CrF5Fe in P-1, triclinic, (1-13) surface plane, F termination above FeCrF3, from the bulk band edges
functional: r²SCAN+U
ionization potential: 6.32 eV

PdTi2V in P4/mmm, tetragonal, (101) surface plane, half a layer of V termination above Ti
functional: DFT (r2SCAN)
WF: 3.57 eV

BiO4Sc in Cmmm, orthorhombic, Bi_{i} center
functional: r²SCAN with HSE06 band edges
unpaired electron number in the q = +5 state: 0.00
unpaired electron number in the q = +4 state: 1
unpaired electron number in the q = +3 state: 0.00

SrAs in P-62m, N on As's site, site 2e at 0 0 0.3, in the growth that favours it most
functional: r²SCAN+rVV10 with HSE06 band edges
remark: further charges may be stable
formation energy with the Fermi level at midgap: 2.41 eV

N2SbU2 in I4/mmm, tetragonal, (001) surface plane, half a layer of Sb termination above U
functional: DFT (r2SCAN)
WF: 5.11 eV

Ti2CrPt in P4/mmm, (100) surface, ending in CrPt over 2 Ti
functional: DFT (r2SCAN)
WF: 4.25 eV

O2Ti(B), Al_{Ti} center, site 4i at 0.19 0 0.78
functional: r²SCAN with HSE06 band edges
remark: further charges may be stable
(0/-1) level relative to the valence band maximum: 1.13 eV
(0/-1) level's depth below the conduction band minimum: 3.24 eV

Sc2TeS in R3m, (01-15) surface, ending in Sc2S over Te and, on the other side, ending in Te over Sc2S
functional: DFT (r2SCAN)
mean E_surf: 0.70 J m-2
isotropic part of the mean tensile surface stress: 1.7 N/m

Cl3Nd3O6U in P6_3/m, hexagonal, (10-10) surface plane, Cl termination above Nd, from the bulk band edges
functional: hybrid DFT (HSE06)
remark: 4f levels left out
ionization potential: 6.82 eV

Cr2GaO8Rb in C2/m, monoclinic, Ba_{Rb} center
functional: r²SCAN with HSE06 band edges
remark: further charges may be stable
unpaired electron number in the q = +1 state: 0.00
unpaired electron number in the q = 0 state: 1

Co8CuHf3 in R3m, rhombohedral
functional: DFT (r2SCAN)
formation enthalpy: -0.20 eV atom⁻¹

epsilon-Ti2N in P42/mnm, N migration by the vacancy mechanism, path: the easiest that leads in all three directions
functional: r²SCAN on a learned potential's paths
migration energy for three-dimensional diffusion: 3.27 eV

Cr2S4V in C2/m, monoclinic, (20-1) surface plane, S termination above Cr
functional: DFT (r2SCAN)
on-site magnetic moment μ of the outermost Cr atoms: 2.57 Bohr magnetons
on-site magnetic moment μ of the outermost V atoms: 2.15 Bohr magnetons

Al4B2CoO10 in P2_1/c, monoclinic, (100) surface plane, half a layer of Co termination above O
functional: r²SCAN+U
outward displacement of the outermost Co atoms relative to the slab centre: -0.14 Å

AgAsGa2Se2 in I-4m2, tetragonal, Ni_{Ga} center, in the growth that favours it most
functional: r²SCAN+rVV10 with HSE06 band edges
E_form at the VBM (q = +1): 2.07 eV
E_form at the VBM (q = 0): 1.36 eV
E_form at the VBM (q = -1): 1.73 eV
E_form at the VBM (q = -2): 3.09 eV

FNaO4PY in C2/m, monoclinic, Cr_{Y} center, in the growth that favours it most
functional: r²SCAN with HSE06 band edges
remark: further charges may be stable
E_form at the VBM (q = -3): 19.85 eV

Bi0.2Sb1.8Te3 in R-3m, random alloy
functional: hybrid DFT (HSE06)
calculated bowing parameter b of the energy gap: 0.32 eV

FSSr in Cmce, orthorhombic, Va_{F} center
functional: hybrid DFT (HSE06)
(+1/-1) level relative to the valence band maximum: 0.58 eV
(+1/-1) level's depth below the conduction band minimum: 2.14 eV
(-1/-2) level relative to the valence band maximum: 2.25 eV
(-1/-2) level's depth below the conduction band minimum: 0.47 eV
(-2/-3) level relative to the valence band maximum: 2.30 eV
(-2/-3) level's depth below the conduction band minimum: 0.42 eV

O6Sb2U in C2/m, monoclinic, (101) surface plane, O (out of SbO2) termination above O, SbO (out of SbO2) and U, from the bulk band edges
functional: r²SCAN+rVV10
ionization potential: 6.26 eV

Li4O5Se in C2/c, monoclinic, O_{i} center
functional: r²SCAN with HSE06 band edges
(-1/-2) level relative to the valence band maximum: 2.99 eV
(-1/-2) level's depth below the conduction band minimum: 1.81 eV

2H-AgCoO2, Ni_{Co} center, in the growth that favours it most
functional: r²SCAN with HSE06 band edges
formation energy with the Fermi level at midgap: 0.29 eV

SnSe1−xTex (x = 0.5) in Pnma, orthorhombic, random solid solution
functional: hybrid DFT (HSE06)
calculated E_g (with SOC): 0.83 eV
calculated smallest direct gap: 1.30 eV

Cu3Sb0.25Fe0.75S4 in I-42m, tetragonal, random solid solution
functional: DFT (r2SCAN)
mean magnitude of m_s(Cu) inside atomic spheres: 0.13 Bohr magnetons
mean magnitude of m_s(Fe) inside atomic spheres: 3.29 Bohr magnetons

Ge2P2Sr in P4_2mc, tetragonal, Se_{P} center, in the growth that favours it most
functional: r²SCAN with HSE06 band edges
E_form at the VBM (q = +1): 1.03 eV
E_form at the VBM (q = 0): 2.14 eV

BaTe4Y2 in Pnma, orthorhombic, I_{Te} center, site 4c at 0.37 0.25 0.53
functional: hybrid DFT (HSE06)
(+1/0) level relative to the valence band maximum: 1.38 eV
(+1/0) level's depth below the conduction band minimum: 0.03 eV

AgCl3Rb2 in Pnma, orthorhombic, (101) surface plane, Ag termination above 2 Cl
functional: r²SCAN+rVV10
surface energy: 0.31 J m-2

monoclinic HfO2 in P21/c, S on O's site next to W on Hf's site
functional: DFT (r2SCAN)
remark: a level of S_O–W_Hf may be missing
(+4/+2) level relative to the valence band maximum: 0.71 eV
(+2/+1) level relative to the valence band maximum: 2.20 eV
(+1/0) level relative to the valence band maximum: 2.55 eV
(0/-1) level relative to the valence band maximum: 3.80 eV

S4SiSn2 in P2_1/c, monoclinic, (100) surface plane, Sn termination above S
functional: r²SCAN+rVV10
mean in-plane tensile surface stress: 0.1 N/m

10H-SiC in P3m1, C on Si's site, site 1c at 2/3 1/3 0.9, in the growth that favours it most
functional: r²SCAN with HSE06 band edges
formation energy with the Fermi level at midgap: 3.35 eV

Si-I, (F_{i}–B_{Si}) defect complex
functional: DFT (r2SCAN)
E_b (B_{Si}′ + F_{i}^{•} -> (B_{Si}-F_{i})^{×}, isolated defects minus complex): 0.63 eV

YNb0.1Ta0.9O4 in C2/c, random alloy
functional: DFT (r2SCAN)
E_mix: 0.1 meV atom⁻¹
regular-solution interaction parameter: 0.006 eV per shared site
crystallographic density D_x: 7.34 g/cm3
deviation from Vegard's law, (V − V_Vegard)/V_Vegard: 0.0 %

1T-SnS$_{2}$, Er-for-Sn substitution
functional: r²SCAN+rVV10 with HSE06 band edges
number of unpaired electrons outside 4f shells in charge state +1: 0.00
number of unpaired electrons outside 4f shells in charge state 0: 1
number of unpaired electrons outside 4f shells in charge state -1: 0.00